Calculated properties

Formula, Space group, System, Functional, Volume [Å3/atom]
Al4Te2SeS, "P3m1, trigonal", under biaxial strain of +1.6% in the (0001) plane, PET-OMat-S+D3(BJ) (machine-learned potential), 27